Simulation summary

NbSc₂SiO₇ in No. 8 by DFT-PBEsol (remark: doubtful: a missing or small moment may come from starting with too little spin, or none) => average DOS within approximately ±0.4 eV of the Fermi level 0.358 states/eV per atom
Zn2Al in Cmmm by hybrid DFT (HSE06) => average DOS within approximately ±0.2 eV of the Fermi level 0.251 states/eV per atom
Mo5Pt3 in Cmmm by PET-MAD-S 1.6 (machine-learned potential) => bulk modulus B0 260 GPa
Ca₄CsAs₃ in No. 123 by MS0 => me* 0.45 m0